## transgranular (lattice) diffusion of Co in fcc Cu
RPBE results
remark: the same calculation in r2SCAN missed its lab check
energy barrier for migration of the pair formed by Co on a Cu site and a Cu vacancy: 0.85 eV

## OH-covered a-InGaZnO4 with 6.9 OH nm⁻², reaction O-H* + O-MoF5* → (O)2MoF4* + HF (later ligand exchange; following O-H* + MoF6 → O-MoF5* + HF; the grafted Mo is bonded to one O and one OH of the surface), surface cell area 1.16 nm²
rev-vdW-DF2//r2SCAN+rVV10 results
remark: r2SCAN+rVV10 missed its lab check on barriers; one patch of a glass that a learned potential made
E_act: 0.92 eV
energy barrier of the reverse surface reaction, from adsorbed products: 0.41 eV
overall energy barrier including desorption (largest rise from any state to a later one): 0.92 eV

## wurtzite gallium nitride (P63mc), gallium-site potassium, most stable configuration of each charge state
DD-r2SCAN results
remark: not checked against measurements
Ω_rel for q = -2 with EF at the valence-band maximum: 15.7 Å³
relaxation volume (charge state -2, electron reservoir at the CBM): 3.6 Å³
dE_f/dε_∥ ((001) biaxial strain, tension positive, charge state -2, EF = E_VBM): -291 meV/%
rate of change of formation energy with axial tensile strain, stress applied along [100] only, charge -2, electron chemical potential at the valence band maximum: -98 meV/%

## reaction SiH2OCH(CH2N(CH3)2)(CH3)* → SiHOCH(CH2N(CH3)2)(CH3)* + H* on Ni/Si-terminated NiSi(010) (axes b < a < c)
harmonic transition-state theory on r2SCAN+rVV10//rev-vdW-DF2 results
remark: the same calculation in rev-vdW-DF2 missed its lab check on barriers; further bonds break past the saddle
lg(k_fwd/s⁻¹) at 200 °C: 9.9
lg(k_fwd/s⁻¹) at 300 °C: 10.5
lg(k_fwd/s⁻¹) at 400 °C: 11.0
log10 of the reverse rate coefficient in s⁻¹ per surface site at 300 °C, for unit coverages of the reacting species: 5.8

## Si-terminated fluorite NiSi2(111) roughened by a half-monolayer strip of its own atoms between two straight steps, cut with its top layer 0.78 Å above the next (Ni) layer, steps about 13.2 Å apart, 100 Å² surface cell
LAK + Boltzmann transport results
remark: the same calculation in r2SCAN missed its lab check on pure metals
diffuse scattering fraction 1 - p (0 for specular scattering): 0.560
(ρ_film − ρ0)·t/2 for a thick film with two identical surfaces, averaged over current directions: 17.55 μΩ cm nm
product of film thickness and extra resistivity from each surface of a thick film, in the [10-1] direction along the step edges: 14.36 μΩ cm nm
Δρ⊥·t per surface in the large-thickness limit (current across the steps, along [1-21]): 20.74 μΩ cm nm

## rock-salt titanium carbide (Fm-3m), carbon-site oxygen
GGA-PBEsol results
remark: not checked against measurements
relaxation volume ΔV_rel: -0.6 Å³
slope of the defect formation energy versus biaxial strain in the (001) plane (tensile positive): 16 meV/%
dE_f/dε (uniaxial stress ∥ [100], tensile ε > 0): 7 meV/%

## t-Hf0.5Zr0.5O2:Ba (P42/nmc) with 3.12% Ba on the cation sublattice and 1.56% charge-compensating V_O on the O sublattice, Zr16Hf15BaO63 SQS supercell, one configuration, matched to the polar phase's (001) plane at -1% biaxial strain, own lowest-energy orientation
LDA results
remark: not checked against measurements; the tetragonal cell is distorted, and is tetragonal only on average
mean high-frequency relative permittivity: 5.35

## surface reaction MoO(OH)_ads → MoO2_ads + H_ads on single-crystal Mo(110)
rev-vdW-DF2 results
breaking O-H bond distance at the TS: 1.30 angstrom
modulus of the imaginary harmonic frequency of the transition structure on a rigid slab: 1475 1/cm
total net Bader charge of the adsorbed species in the TS geometry: -1.34 e
ΔE_ZPE‡ for the forward reaction: -0.18 eV

## amorphous Al2O3 film surface with an areal OH density of 7.2/nm², reaction O-H* + MoCl5 → O-MoCl4* + HCl at a full inhibitor layer of butylsilane (bound by SiH3(nBu) + H* → SiC4H11* + H2; 2.7 per nm²), 1.11 nm² surface unit cell
HSE06-D3(BJ)//r2SCAN+rVV10 results
remark: not checked against measurements; an unconfirmed saddle; one patch of a glass that a learned potential made; the slab has a lower form
saddle-point energy relative to the isolated reactants: 0.02 eV
activation energy from the adsorbed state: 1.29 eV
ΔE‡ shift of the TS level by the inhibitor (inhibited − uninhibited, best site on each): 1.47 eV

## hydroxylated α-cristobalite SiO2(101) with 4.9 single silanols per nm², reaction O-SiHCl2* + NH3 → O-SiHCl(NH2)* + HCl (co-reactant's ligand exchange; following O-H* + SiHCl3 → O-SiHCl2* + HCl; the grafted Si is bonded to one O of the surface), surface cell area 1.63 nm²
rev-vdW-DF2//r2SCAN+rVV10 results
remark: not checked against measurements
adsorption energy before reaction, E(adsorbed) − E(separated): -0.64 eV
reaction energy after desorption of the gaseous product, relative to the separated reactants: 0.17 eV
ΔE_rxn from the separated reactants to the separated products, at the most favourable site found: 0.03 eV
reaction energy from separated reactants to adsorbed products, before desorption: -0.33 eV
energy cost of desorbing the gaseous product from the surface: 0.50 eV

## Ne–Te pair (neutral atoms, isolated), lowest electronic state found, relative to the separated-atom limit
scalar-relativistic r2SCAN results
remark: not checked against measurements
interaction energy ΔE_int at 3 Å: 0.056 eV
interaction energy ΔE_int at 3.25 Å: 0.013 eV

## the gas-phase reaction Si(CH3)3(OC(CH3)(CHC(CH3)(O))) → Si(CH3)3(OH) + CH3C(O)CHCCH2
RPBE//PBE0-D3(BJ) results
remark: not checked against measurements
heat of reaction, ΔH, at 298 K: 82.2 kJ mol⁻¹

## gas-phase dissociation acac⁻ → CH3CCHC(O)CH3⁻ + O, parent molecule: the neutral radical of the acetylacetonato ligand
ωB97M-V//ωB97X-D3(BJ) results
remark: not checked against measurements
ΔE_diss(0 K): 6.73 eV

## a free-standing (-111) film of 8 cation layers cut from monoclinic (P21/c) HfO2, bare
r2SCAN+rVV10 results
remark: not checked against measurements
effective coordination number (ECoN) of cation layer 1, counted from the surface (average of the two surfaces): 5.8
effective coordination number (ECoN) of cation layer 2, counted from the surface (average of the two surfaces): 6.8
effective coordination number (ECoN) of cation layer 3, counted from the surface (average of the two surfaces): 6.8
effective coordination number (ECoN) of cation layer 4, counted from the surface (average of the two surfaces): 6.8

## Si(100)-(2×1) with every dimer capped by one OH and one H, the OH groups aligned on one side of the row, Cl atom (in AlCl; bonded to Al) of the adsorbed product of the step O-H* + O-AlCl2* → (O)2AlCl* + HCl (earlier: AlCl3 monomer binds at O-H and loses Cl as HCl), surface coverage 0.85 nm⁻²
r2SCAN+rVV10 results
remark: the product may have lower forms
chlorine–aluminum bond length: 2.07 angstrom
z − z(top heavy atom of the adsorbate-free surface): 2.5 angstrom

## fluorine substituting for oxygen in amorphous indium gallium oxide with In:Ga = 2:1, O site, first shell in the undefected cell: 2 Ga at 1.87, 1.89 Å + 2 In at 2.41, 2.47 Å
r²SCAN results
remark: a learned potential made the glass; not checked against measurements; one site in one model
reaction energy Er for occupying the vacant O site from ½F2 (charge state going from 0 to +1, electron chemical potential at the CBM, negative if downhill): -4.59 eV
reaction energy Er for occupying the vacant O site from ½F2 (charge state going from +2 to +1, electron chemical potential at the CBM, negative if downhill): -3.69 eV

## beta-silicon nitride (P63/m), pair made of nitrogen-site carbon and nitrogen-site oxygen, defect charge 0, 3-fold N site (N–Si 1.73–1.74 Å) and 3-fold N site (N–Si 1.73 Å)
r²SCAN results
remark: such values missed their lab check
initial-state N 1s BE shift vs. the perfect crystal (avg. of 2 atoms, 2.5 Å from defect center): 0.02 eV
ΔEB(N 1s) w.r.t. perfect bulk (initial-state approx., 1 atom, 3.2 Å from defect center): 0.12 eV
initial-state N 1s core-level binding-energy shift relative to the perfect crystal (single atom 3.6 Å from the defect center, lower value of the 2 inequivalent sites at that distance): -0.25 eV
initial-state N 1s core-level binding energy shift relative to the pristine crystal, averaged over 2 atoms at 3.6 Å from the defect center (higher value of 2 inequivalent site types at that distance): 0.28 eV
ΔEB(N 1s) w.r.t. perfect bulk (initial-state approx., 1 atom, 3.7 Å from defect center): -0.25 eV
initial-state N 1s BE shift vs. the perfect crystal (avg. of 2 atoms, 4.0 Å from defect center): 0.28 eV

## amorphous phase of In-Ga-Zn-O with 1:2:1 cation stoichiometry, In atom (with a share of the trapped electrons; neighbours O at 2.14, 2.21, 2.33 and 2.42 Å; nearest metal Zn at 2.57 Å; 2.78 Å from the defect) at interstitial H (charge -1; as a hydroxyl; nearest metals Ga at 2.5 Å, Ga at 2.6 Å, Zn at 2.6 Å, In at 2.8 Å and Ga at 2.8 Å)
HSE06 on r2SCAN geometries results
remark: such values missed their lab check, which had only other elements; a learned potential made the glass; it may ionize in a larger cell; metals trap two of the electrons, and in HSE06 such forms are almost never as stable as charge +1
¹¹⁵In quadrupolar coupling constant C_Q: -362 MHz
quadrupole asymmetry parameter η: 0.40

## PtCl2(CO)2 + SiH2Cl2 → Pt(SiHCl2)Cl(CO)2 + HCl (silylation, gas phase)
ωB97M-V//ωB97X-D3(BJ) results
remark: not checked against measurements; a lower saddle may exist
TS enthalpy at 298 K relative to separated reactants (singlet pathway, step 1 of 2): 114.9 kJ mol⁻¹

## amorphous Hf2Si2O5N2, reaction Hf-O + H2O → Hf-OH + H-O of one molecule with one Hf-O bond, at one 2.02 Å bond picked for a low transition state, with the attacked Hf bonded to 3 O and 2 N, and the leaving O to 3 Hf at angles of 122° and 133° to the bond, with the molecule beside it, before it reacts
r2SCAN+rVV10 results
remark: a learned potential made the glass; other bonds change too
net Bader charge of the hafnium atom under attack: 2.56 e
Bader charge on the leaving O atom: -1.29 e
Bader charge of the molecule-derived O: -1.34 e
Bader charge on the transferred H atom: 0.67 e

## 5-layer stack of BN in Ab Ca Ac Ca Ac stacking, stacking listed bottom to top, anions in uppercase
rev-vdW-DF2 results
remark: not checked against measurements
valence band edge referenced to the upper vacuum level: -6.032 eV
E_CBM w.r.t. the vacuum above the top surface: -1.799 eV

## zinc-blende indium arsenide, indium-site boron, electrically neutral
HSE06 (partly with r2SCAN force constants) + T-matrix and Boltzmann transport results
remark: the same calculation in r2SCAN missed its lab check
critical defect concentration for a 10% drop in κL at 300 K: 1.4e+19 per cm³
critical defect concentration for a 50% drop in κL at 300 K: 2e+20 per cm³

## CrB-type VB (Cmcm)
LAK results
remark: not checked against measurements
ballistic conductance per unit area across the (001) plane: 0.597 ×10¹⁵ S/m²
ballistic conductance per unit area across the (100) plane: 0.464 ×10¹⁵ S/m²
ballistic conductance per unit area across the (010) plane: 0.587 ×10¹⁵ S/m²
ballistic conductance per unit area across the (110) plane: 0.481 ×10¹⁵ S/m²
ballistic conductance per unit area across the (101) plane: 0.528 ×10¹⁵ S/m²
ballistic conductance per unit area across the (011) plane: 0.598 ×10¹⁵ S/m²

## formation of WH(BH2O)Cl4 from WOCl4 and BH3 via gas-phase addition
ωB97X-D3(BJ) results
remark: a species has a lower, rearranged form
ΔS_rxn at 298 K and 1 bar: -114.4 J/(mol K)
zero-point vibrational energy contribution to the heat of reaction: 9.3 kJ mol⁻¹